Calculated properties

* Pd2TeSe3 in Pc, -1.5% biaxial strain in the (001) plane: rev-vdW-DF2 density of states within about 0.4 eV of the Fermi energy 0.566 states/eV per atom, E(ε) − E(0) 1.888 meV per atom
* Al4GaHgSe8 in F-43m, No. 216: PBEsol density of states within about 0.4 eV of the Fermi energy 0.141 states/eV per atom
* VTiW2O8 in Immm, No. 71: PBE (remark: not the ground state) density of states within about 0.4 eV of the Fermi energy 0.386 states/eV per atom, spin polarization near EF 22.42 %, Hill shear modulus 115.5 GPa, VRH-averaged elastic modulus E 294.9 GPa, largest atomic spin magnetic moment 1.332 μB, νH 0.277
* Zr6CB5 in C2/m, No. 12, constrained to the Zr6CN5 lattice: PBEsol density of states within about 0.4 eV of the Fermi energy 0.429 states/eV per atom
* Nb2HfPb3O9 in Cmmm, No. 65, -2% biaxial strain parallel to (001): WC density of states within about 0.4 eV of the Fermi energy 0.300 states/eV per atom, E(ε) − E(0) 14.20 meV per atom, average in-plane stress (tensile positive) -8.889 GPa
* HgMgTm4S8 in F-43m, No. 216: LDA (remark: doubtful) density of states within about 0.4 eV of the Fermi energy 2.085 states/eV per atom, spin polarization near EF -90.71 %
* ZrTa2C3 in C2/m: r2SCAN+SOC density of states within about 0.4 eV of the Fermi energy 0.271 states/eV per atom
* Cr2PBr2I in Pmm2, spins alternating (110) planes: LDA density of states within about 0.4 eV of the Fermi energy 0.597 states/eV per atom, largest atomic spin magnetic moment 2.790 μB